Simulation summary

According to scalar-relativistic r2SCAN, an isolated pair of neutral Te atoms (lowest electronic state found, relative to the separate atoms) (remark: not checked against measurements) has an interatomic potential at 2.4 Å of -2.893 eV.
At the PBE0-D3(BJ)//ωB97X-D3(BJ) level, the gas-phase dissociative electron attachment e⁻ + AlMe2(CH2tBu) → AlMe2 + CH2tBu⁻ (remark: not checked against measurements) shows a thermochemical threshold at 0 K of 3.25 eV.